Simulation summary

## half-Heusler ScPdSb
PBEsol+DMFT results
largest screened d-shell local moment in the paramagnetic phase: 0.015 μ_B
max. instantaneous d moment: 0.735 μ_B

## Cu2ZnSnS4 (I-4), +1.2% biaxial strain in the (001) plane
PET-OMAD-S (machine-learned potential) results
lowest q = 0 optical phonon frequency ν_opt (minus sign if imaginary): 73.96 cm⁻¹